Calculated properties

Formula; Case; Functional; Remark; Core-level Al 2p binding-energy shift (relative to the same atom without the defect) [eV]; Initial-state part of the Al 2p shift (relative to the same atom without the defect) [eV]; Final-state (screening) part of the Al 2p shift (relative to the same atom without the defect) [eV]
a-Al2O3/a-InGaZnO4 stack; "Al atom (bonded to 5 O at 1.83 to 1.93 Å and 1 F at 2.08 Å; bonded to the added F; 1.2 Å into the amorphous Al2O3 from the interface) at W on Ga's site with added F (charge +2; at the interface) in a stack"; PBEsol ΔSCF on HSE06 geometries; "atoms' shifts narrowly missed their lab check; one small model of the interface; includes a wider rearrangement of the stack; atoms move off their sites; the frozen core made Al's shifts 12% off in test molecules"; 0.73; 0.65; 0.08